{"compound": "POF₃ on the (111) surface of iridium precovered with 2.9 PF₃ species per nm²", "system": "1.03 nm² of surface per periodic cell", "method": "rev-vdW-DF2", "closest O(ads)–Ir(surf) contact [Å]": 2.13, "closest P(ads)–Ir(surf) contact [Å]": 2.30, "O–P bond length in the adsorbate [Å]": 1.80, "length of the longest P-F bond within the adsorbed species [Å]": 1.64}
{"compound": "the gas-phase protolysis SiH3N(CH3)2 + N2H4 → SiH2(N(CH3)2)(NHNH2) + H2", "method": "ωB97M-V//ωB97X-D3(BJ)", "remark": "this method missed its lab check on activation energies", "enthalpy barrier at 298 K with respect to the free reactants on the singlet potential energy surface [kJ/mol]": 131.0}
{"compound": "amorphous TiO₂ with 4.1×10¹⁴ OH/cm²", "system": "reaction O-H* + HfCl4 → O-HfCl3* + HCl at a full inhibitor layer of 3-hexyne (bound by hexyne + H* → C6H11*; 2.7 per nm²), less one molecule per cell,, cell footprint 1.46 nm²", "method": "optB88-vdW//r2SCAN+rVV10", "remark": "not checked against measurements; one patch of a glass that a learned potential made; the separated products may be too high", "reaction energy from the separated reactants to the separated products [eV]": -0.76}
{"compound": "the aqueous cleavage of the Hf-O bond of Hf(OH)3-OAl(OH)2(H2O) (a cluster model of doped or mixed HfO2) by HF2⁻", "system": "3 further explicit waters, etchant at 1 mol/L, an alternative to the lowest path found, a path on which the metal first binds the new group", "method": "ωB97M-V/C-PCM//B3LYP-D4", "remark": "this method missed its lab check; the metal has fewer neighbors than in many solids, so may react far more easily than its film; the metal may hold too few waters; ωB97M-V's barriers on metals are below measured ones; forms with a further bridge, which can be much lower, were left out", "Δ‡G at 25 °C (greatest increase from the reactants or any preceding local minimum) [kJ/mol]": 72.4}
{"compound": "the gas-phase dissociation GeF4(NH3) → GeF3(NH3) + F", "method": "ωB97M-V//ωB97X-D3(BJ)", "remark": "not checked against measurements", "bond dissociation energy (BDE) at 0 K [eV]": 5.29}
{"compound": "protolytic elimination of HCl from RhCl₃ + N₂H₄ to form Rh(NH₂NH)Cl₂ in the gas phase", "method": "transition-state theory with Eckart tunneling on ωB97M-V//ωB97X-D3(BJ)", "remark": "this method missed its lab check on rates; in ωB97M-V at 300 °C it's limited by collisions, so only an upper bound; a ground state's spin is unsure; overstated, as the saddle lies below the reactants", "log10 of the reaction efficiency k/k_coll at 100 °C in the high-pressure limit": 0.0, "log10 of the reaction efficiency k/k_coll at 200 °C in the high-pressure limit": 0.0, "log10 of the reaction efficiency k/k_coll at 300 °C in the high-pressure limit": 0.0, "log10 of the reaction efficiency k/k_coll at 400 °C in the high-pressure limit": 0.0}
{"compound": "substitutional Sn on the Ga site in freestanding GaS monolayer", "method": "rev-vdW-DF2", "remark": "not checked against measurements", "formation energy when neutral (from α-Sn and solid Ga) [eV]": 1.82}
{"compound": "dehydrated surface of amorphous SiO₂ bearing strained, exposed Si centers and 1.4 free OH groups per square nanometer", "system": "reaction PH3 → PH2* + H* (opening one of the surface's Si-O bonds), cell footprint 1.45 nm²", "method": "ωB97M-V//r2SCAN+rVV10", "remark": "r2SCAN+rVV10 missed its lab check on barriers; one patch of a glass that a learned potential made; the slab has a lower form", "activation barrier relative to the adsorbed state [eV]": 1.06, "ΔE_TS (vs. separated reactants) [eV]": 0.50}
{"compound": "bare Cu(110)", "system": "inhibitor layer of (dimethylamino)trimethylsilane (bound by SiMe3(NMe2) → SiC5H14N* + ½ H2), 1.08 nm² cell", "method": "rev-vdW-DF2//r2SCAN+rVV10", "remark": "r2SCAN+rVV10 missed its lab check on layers' densities and losses", "number of molecules per unit area at saturation (until sites run out or further molecules gain over 0.5 eV less than the first) [molecules per nm²]": 1.9}
{"compound": "OH-terminated monoclinic HfO₂(001) (7.6 bridging OH nm⁻²)", "system": "band of the bend of OH bonded to two Hf (the highest in wavenumber of 5 such; one mode per cell) at the reacting site after the step O-H* + HfCl4 → O-HfCl3* + HCl, cell covering 1.1 square nanometres", "method": "r2SCAN+rVV10", "remark": "such values missed their lab check in r2SCAN+rVV10; the product may have lower forms", "harm. freq. [cm^-1]": 1215, "vibrational wavenumber in the harmonic approximation with hydrogen exchanged for deuterium [cm^-1]": 877}
{"compound": "bare Ag(111) following iodine adsorption, 1.2 × 10¹⁴ cm⁻² I added", "system": "removal of one surface atom as AgI(g), simulation cell with a 0.86 nm² cross-section parallel to the surface", "method": "r2SCAN+rVV10", "remark": "not checked against measurements; an upper bound", "E_removal (easiest site found, any ligands from the surface) [eV]": 4.00}
{"compound": "bare InP(110)", "system": "reaction HfCl4 → HfCl3* + Cl* (dissociative adsorption), 1.47 nm² cell", "method": "r2SCAN+rVV10", "net Bader charge of the reacting In atom at the saddle point [e]": 1.11, "net Bader charge of the reacting P atom at the saddle point [e]": -1.16, "net Bader charge of the reacting Hf atom at the saddle point [e]": 2.28, "net Bader charge of the reacting Cl atom at the saddle point [e]": -0.65}
{"compound": "wurtzite-type AlN substituted with calcium on 6.25% of the cation sites and compensating nitrogen vacancies on 2.08% of the nitrogen sites", "system": "relaxed lattice parameters and positions (zero stress), one Al₄₅Ca₃N₄₇ SQS, no configurational averaging", "method": "HSE06", "remark": "not checked against measurements", "a-axis lattice constant [Å]": 3.150, "lattice constant c [Å]": 4.994}
{"compound": "gallium-doped Hf₀.₅Zr₀.₅O₂ in the polar Pca2_1 phase, Ga on 6.25% of cation sites with compensating V_O on 1.56% of O sites", "system": "(111) film, +1% biaxial strain, Hf₁₅Zr₁₅Ga₂O₆₃ SQS cell, homogeneous polarization switching with polar and spacer layers interchanged", "method": "LDA", "remark": "the same calculation in r2SCAN+rVV10 missed its lab check; real films switch at far lower fields", "intrinsic coercive field from max. dE/dP along the path, forward switching [MV/cm]": 8.1, "backward intrinsic coercive field (maximum-slope estimate from the switching path) [MV/cm]": 6.2}
{"compound": "monoclinic Ga₂O₃", "system": "N_O-Cl_O, most stable geometry for each charge state", "method": "r2SCAN", "remark": "not checked against measurements", "ΔV_rel (q = +1, E_F = E_V) [Å^3]": 11.9, "relaxation volume in charge state +1 with the Fermi level at the conduction band minimum [Å^3]": 19.1}
{"compound": "NO adsorbed on IrSi(011) with Si termination (axes b < a < c)", "system": "1.57 nm² of surface per periodic cell", "method": "RPBE//rev-vdW-DF2", "remark": "not checked against measurements", "mean adsorption energy (per adsorbate, negative for favorable adsorption) at a surface density of 0.6 nm⁻² [eV]": -0.87, "mean adsorption energy (per adsorbate, negative for favorable adsorption) at a surface density of 2.5 nm⁻² [eV]": -1.02, "mean adsorption energy (per adsorbate, negative for favorable adsorption) at a surface density of 3.8 nm⁻² [eV]": -1.05}
{"compound": "O_i defect in amorphous In-Zn oxide, cation ratio In:Zn = 1:1", "system": "at a site where it rests at charge 0 as a peroxide ion, with O bonded to In at 2.19 Å, In at 2.23 Å, In at 2.30 Å, and O bonded to Zn at 1.99 Å, In at 2.27 Å", "method": "HSE06", "remark": "a learned potential made the glass; not checked against measurements, and a related check on crystals missed; a single hole may be bound too weakly; one site in one model; includes a lasting rearrangement of the glass", "(−1/0) acceptor level below the conduction band [eV]": 0.31, "(−2/−1) double acceptor level below the conduction band [eV]": 1.16, "(−1/0) acceptor level above the valence band [eV]": 1.56, "(−2/−1) double acceptor level above the valence band [eV]": 0.71}
{"compound": "gas-phase ligand exchange CuCl + SiH3N(CH3)2 → Cu(N(CH3)2) + SiH3Cl", "method": "ωB97M-V//ωB97X-D3(BJ)", "remark": "not checked against measurements", "298 K reaction enthalpy [kJ/mol]": 112.4, "Gibbs free energy of reaction at 100 °C and 1 bar [kJ/mol]": 111.1, "Gibbs free energy of reaction at 200 °C and 1 bar [kJ/mol]": 110.6, "Gibbs free energy of reaction at 300 °C and 1 bar [kJ/mol]": 110.1, "Gibbs free energy of reaction at 400 °C and 1 bar [kJ/mol]": 109.7}
{"compound": "wurtzite AlN", "system": "(0001) film at -2% biaxial strain, single domain", "method": "r2SCAN+rVV10", "clamped-ion term e33^(0) [C m⁻²]": -0.53, "ion-relaxation contribution to e33 [C m⁻²]": 1.71, "C33 (clamped-ion) [GPa]": 518}
{"compound": "AlP", "space_group": "F-43m", "system": "selenium replacing phosphorus at the intrinsic stacking fault on the (111) plane, q = +1", "method": "HSE06 on r2SCAN geometries (VASP)", "remark": "not checked against measurements; uncertain by about 0.005 eV from the potential step across the fault", "dopant segregation energy at the site closest to the fault plane, taken from the side of the polar fault with the lower dopant energy, negative values meaning segregation is favored [eV]": 0.044, "minimum segregation energy over sites near the planar fault, for the side of the polar fault on which the defect has the lower energy, negative if bound to the fault [eV]": -0.005}
{"compound": "amorphous In-Ga-Zn oxide (In:Ga:Zn = 1:3:6)", "system": "O atom (neighbours Zn at 1.90 Å (which has 3 O), Ga at 1.93 Å (4 O), Zn at 1.95 Å (4 O), Zn at 2.21 Å (4 O); 2.63 Å from the defect) at an O vacancy holding one H (charge +1; as H on metal; the missing O was bonded to 1 Ga and 3 Zn; nearest metals Ga at 1.7 Å, Zn at 2.1 Å, Zn at 2.4 Å, Zn at 2.8 Å and Zn at 3.3 Å)", "method": "r2SCAN", "remark": "not checked against measurements; a learned potential made the glass; without the cell's charged background, about 0.2 eV higher per unit of positive charge; with the core hole its sign may differ", "O 1s BE shift (initial state only) vs. mean O BE of the defect-free film [eV]": 0.37, "defect-induced initial-state shift in the O 1s binding energy of the same atom [eV]": 0.54}
{"compound": "Ti₂AlN", "space_group": "P6₃/mmc", "system": "migration of the hydrogen interstitial", "method": "PBEsol on rescaled r2SCAN geometries", "remark": "not checked against measurements", "migration energy for three-dimensional diffusion excluding zero-point energy [eV]": 2.91, "migration energy E_m for three-dimensional diffusion including r2SCAN ZPE [eV]": 3.01}
{"compound": "InGaZnO₄", "space_group": "P2/m", "system": "V_Zn-Si_Ga, Ga/Zn row ordering, q = -1, point group C1", "method": "PBEsol at r2SCAN's lattice", "average distance between the defect Si atom and 4 neighboring O atoms [Å]": 1.669}
{"compound": "reaction Nb(CH₃O)₂* + H* → Nb(CH₃O)* + CH₃OH* on Si-terminated NbSi₂(10-12)", "method": "harmonic transition-state theory on rev-vdW-DF2", "remark": "this method missed its lab check on barriers; a lower path, on which other bonds change too, may exist; only an estimate, as no saddle converged", "log10(k_f/s⁻¹) at 200 °C, per site at unit coverages": -8.7, "log10(k_f/s⁻¹) at 300 °C, per site at unit coverages": -4.9, "log10(k_f/s⁻¹) at 400 °C, per site at unit coverages": -2.2, "log10(k_rev/s⁻¹) at 300 °C, per site at unit coverages": 3.9}
{"compound": "Bi_6 on graphene", "system": "lowest-lying isomer found, unreacted with the support", "method": "rev-vdW-DF2", "remark": "the same calculation in r2SCAN+rVV10 missed its lab check", "E_b = [n E_adatom/slab − E_cluster/slab − (n − 1) E_slab]/n [eV]": 2.14, "single-atom removal energy, referenced to an isolated adatom on the surface [eV]": 2.66, "binding energy per atom relative to free atoms (positive = bound) [eV]": 2.32, "energy cost of dividing into two surface-bound clusters with 4 and 2 atoms [eV]": 1.20, "energy cost of dividing into two surface-bound clusters with 3 and 3 atoms [eV]": 2.56}
{"compound": "reaction Co(acac)2* → Co(acac)* + acac* on Al/Co-terminated CoAl(110) precovered with 5.0 CH3 per nm²", "system": "1.6 nm² cell, acac: acetylacetonate", "method": "RPBE//rev-vdW-DF2", "remark": "may include the slab's own magnetism; the layer rearranges into a higher form than its reference, and a lower one may exist; getting through the layer probably has a higher barrier; only an estimate, as no saddle converged", "apparent activation energy relative to the gas-phase reactant [eV]": 1.75}
{"compound": "the reaction SiBrCl3* → SiCl3* + Br* on Si-terminated TiSi(210) (axes b < c < a)", "method": "rev-vdW-DF2", "remark": "this method missed its lab check", "E_a from the adsorbed reactant [eV]": 0.29, "apparent activation energy relative to the gas-phase reactant [eV]": -0.38}
{"compound": "gas-phase dissociative ionization e⁻ + GaHEt2 → GaEt2 + H⁺ + 2 e⁻", "method": "B2GP-PLYP-D3(BJ)//ωB97X-D3(BJ)", "remark": "not checked against measurements", "thermochemical threshold at 0 K [eV]": 16.90}
{"compound": "gas-phase reaction AlH2(CH3) → AlH(CH3) + H", "method": "a collision-limit estimate on ωB97M-V//PBE0-D3(BJ) with Lindemann falloff", "remark": "not checked against measurements", "log10(k_max / s⁻¹) at 300 °C in 100 Pa N₂, with k_max an upper bound on the rate constant": -16.6}
{"compound": "loss of OH⁺ from gaseous BF₂(OH)⁺ to leave neutral BF₂", "method": "ωB97M-V//ωB97X-D3(BJ)", "remark": "not checked against measurements", "dissociation energy at 0 K [eV]": 6.59}
{"compound": "rhombohedral LiNbO₃", "space_group": "R3c", "system": "Cu_Li", "method": "r2SCAN", "remark": "the spin is unsure", "Cu local moment for q = +2 (PAW sphere) [μB]": 0.95, "Cu local moment for q = +1 (PAW sphere) [μB]": 0.67}
{"compound": "the reaction RuCp2* + O* → Ru(Cp)* + cyclo[CH(O)CHCHCHCH]* on Ru(0001) precovered with 5.0 O per nm²", "system": "1.59 nm² cell", "method": "harmonic transition-state theory on RPBE//rev-vdW-DF2", "remark": "a lower path, on which other bonds change too, may exist; the barrier may be too low, as DFT didn't follow the whole path; only an estimate, as no saddle converged; may be too fast, as any rise to the separated fragments isn't counted", "log10(k_f/s⁻¹) at 200 °C, per site at unit coverages": -10.3, "log10(k_f/s⁻¹) at 300 °C, per site at unit coverages": -6.2, "log10(k_f/s⁻¹) at 400 °C, per site at unit coverages": -3.3}